PbCdTeSe (space group R3m, #160) by HSE06+D3 -> calculated bandgap 0.41 eV
Li₂BeSnTe₄ (space group I4̄, #82), species: H2O O2 by r²SCAN+rVV10 -> energy released on H₂O uptake 2.63 eV per molecule, relative mass taken up as H₂O in the first step 2.8 %, energy released on O₂ uptake 10.25 eV per molecule, relative mass taken up as O₂ in the first step 2.5 %
Ca2GaAlO5 (space group Ima2) by DFT (r2SCAN) -> hydrostatic piezoelectric charge coefficient 0.8 pC/N, lowest principal piezoelectric d coefficient (E ∥ polar axis) -4.8 pC/N, maximum shear piezoelectric coefficient 8.7 pC/N, largest squared coupling factor of the thickness-shear mode 3.7 %
NdHO (space group F4̄3m, #216) by the Bethe-Salpeter equation (on r²SCAN's bands) -> Bethe-Salpeter binding energy E_b of the first singlet exciton 0.465 eV, E(first bright exciton) − E(S_1) 0.000 meV, energy of the first non-dark singlet exciton relative to the lowest singlet 0.000 meV, total oscillator strength f_tot of the first bright exciton 9.78 per nm³, lowest bright exciton oscillator strength for optimally polarised light 9.8 per nm³, singlet–triplet exchange splitting of the lowest exciton 115.6 meV
Cu3WO6 (space group Pa-3), temperature: 300 by Boltzmann equation in PET-MAD, on a structure that the potential relaxed and DFT didn't -> mean ratio of phonon linewidth to phonon frequency at 300 K from the Boltzmann equation with MLIP force constants 19.30 %
Li5MgHf18N24 (space group Cmmm) by DFT (r2SCAN) -> K_0 243 GPa
BiZrTe₃ (space group R3m, #160) by r²SCAN+D3 -> shear elastic modulus 20 GPa, Young modulus 50 GPa
Na₂AgAuS₂ (space group C2/m, #12) by r²SCANh -> calculated min. direct gap 2.91 eV, calculated density 4.16 g/cm³
InPF6 (space group Pa-3) by r²SCAN+rVV10 -> magnetic moment per atom 0.00 μ_B/atom
Ge3N4 (space group P-43m), temperature: 300 by DFT (r2SCAN) -> maximum directional lattice thermal conductivity at 300 K from the Boltzmann transport equation with r2SCAN 103.34 W/(m·K), r2SCAN-BTE orientationally averaged lattice thermal conductivity at 300 K in the isotopically pure limit 124.71 W/(m·K), proportion of heat-carrying phonon scattering due to four-phonon interactions in an r2SCAN BTE calculation at 300 K 1.7 %, Λ_50 at 300 K (phonon BTE, r2SCAN) 217.8 nm, r2SCAN phonon thermal conductivity in the a direction at 300 K from Boltzmann transport theory 103.34 W/(m·K), lattice thermal conductivity along the b axis at 300 K (BTE, r2SCAN) 103.34 W/(m·K)
ScTa₃O₆ (space group P6₃22, #182) by DFT (r2SCAN) -> magnetic moment per atom 0.00 μ_B/atom
Y₂AsBr₂ (space group R3̄m, #166), gap: HSE06, wavelength: 193, period: 100, width: 27, height: 150 by Meep, on r²SCAN -> wire-grid polarizer extinction ratio at 193 nm 41.7 dB, WGP transmittance at 193 nm 34 %
perovskite BaHfS₃ by r²SCAN+rVV10 -> atomic volume 24.4 Å^3/atom
Pt₂Hg(011̄1) surface (space group P3̄m1, #164) by r²SCAN+rVV10 -> work function φ 5.06 eV
YHf₃C₄ (space group Pm3̄m, #221) by DFT (r2SCAN) -> magnetic moment per atom 0.00 μ_B/atom
Mg5Zn2Se7 (space group P3m1), (11-20) surface by r²SCAN+rVV10 -> surface energy γ 0.74 J m⁻²
AcTaO₄ (space group P2₁/c, #14), temperature: 300 by Boltzmann equation in r²SCAN -> r2SCAN direction-averaged lattice thermal conductivity κ_L at 300 K 1.25 W/(m·K), smallest eigenvalue of the κ_L tensor at 300 K (r2SCAN-BTE) 1.07 W/(m·K), anisotropy factor κ_lat(max)/κ_lat(min) at T = 300 K from the BTE with the r2SCAN meta-GGA 1.28, r2SCAN average phonon linewidth-to-frequency ratio at 300 K 3.5 %, off-diagonal share of the lattice thermal conductivity at 300 K from r2SCAN Boltzmann transport 43.00 %
wurtzite GaAs, temperature: 300 by DFT (r2SCAN) -> lattice thermal conductivity along the c axis at 300 K (BTE, r2SCAN) 36.59 W/(m·K); vs measured: GaAs (zincblende, F-43m): thermal conductivity = 45 W/(m K) (300 K)
BaLaInSe₄ (space group P2₁, #4) by a switching path (energies and Berry phases in r²SCAN+rVV10) -> intrinsic ferroelectric switching field E_sw 7.4 MV/cm
HgCd2SeS2 (space group Imm2) by hybrid DFT (HSE06) -> calculated min. direct gap 1.19 eV
CuAlS₂ (space group I4̄2d, #122) by hybrid DFT (HSE06) -> formation energy from the elements -0.93 eV per atom
LiBaTe₂ (space group P4/nmm, #129) by r²SCAN+rVV10 -> degree of current spin polarization (negative when minority-spin dominated) 0.00 %
Hf₃VB₈ (space group P6/mmm, #191), spin-orbit: if heavy by the bands' velocities (r²SCAN, with PBEsol's spin-orbit correction) -> bare plasma frequency from the r2SCAN functional, after any correction for spin-orbit effects 4.62 eV
Ga₂GeSi₂As₂Se₂ (space group P2₁, #4) by r²SCANh -> ion-clamped dielectric constant 9.75, frequency of the softest optical mode at the Brillouin-zone center 72 cm-1, highest zone-centre vibrational frequency including the LO shift 425 cm-1
Cu₂CdTiTe₄ (space group P4̄2m, #111) by r²SCANh -> formation energy from the elements -0.50 eV per atom
Al₂₀Si₄P₁₅ (space group Pmma, #51), wavelength: 555, thickness: 200 by r²SCAN, for the best-conducting or the mean polarisation (remark: above a zero of ε1 at 1.23 eV that is too damped to count) -> lowest plasmon energy for the most conductive or the average polarisation 16.92 eV
Rb2BaSnTe4 (space group P21212) by r²SCAN+rVV10 -> atomic volume 40.2 Å^3/atom
BaSeF (space group C2/m, #12) by DFT (r2SCAN) -> minimum plasma frequency over polarization directions 0.00 eV, ω_p,mid/ω_p,max (principal values) 0.96, α_sol (flat surface) 67 %, visible light transmittance of a film 10 nm thick 97 %, Q_LSP (−ε′/ε″) at 633 nm 0.00, reflectivity at 633 nm 5 %
MgTiTeO₆ (space group P312, #149) by r²SCAN+U -> shear elastic modulus 137 GPa, Young modulus 338 GPa
NaLiBaGaAlO₂N₂ (space group P2/m, #10) by DFT (r2SCAN) -> atomic volume 12.8 Å^3/atom
KInHf₂N₄ (space group R3̄m, #166), temperature: 300 by hybrid DFT (HSE06) -> highest principal lattice thermal conductivity at 300 K from the Peierls–Boltzmann equation with the HSE06 hybrid functional 15.40 W/(m·K), mean phonon thermal conductivity κ_ph at 300 K for isotopically pure material (Boltzmann transport, HSE06) 11.74 W/(m·K), 4-phonon scattering normalised by total scattering for heat-transporting modes at 300 K (phonon Boltzmann equation, HSE06 hybrid DFT) 8.1 %, phonon mean free path at 50% cumulative lattice thermal conductivity at 300 K (BTE, HSE06) 22.3 nm, a-axis lattice thermal conductivity at 300 K (BTE, HSE06) 15.40 W/(m·K), lattice thermal conductivity κ_b at 300 K from HSE06 BTE calculations 15.40 W/(m·K)
Ac2O2(O2) (space group C2/m) by DFT (r2SCAN) -> atomic volume 17.7 Å^3/atom